Calculated properties

According to DD-RSH-CAM, H_Si in FeSi-type RuSi (space group P213, cubic) (remark: this charge state isn't settled) has a nearest-neighbour H–Ru distance, charge state -2 of 1.80 Å, an off-center displacement of H (charge state -2) of 1.00 Å, a nearest-neighbour H–Ru distance, charge state -3 of 1.82 Å and an off-center displacement of H (charge state -3) of 1.03 Å.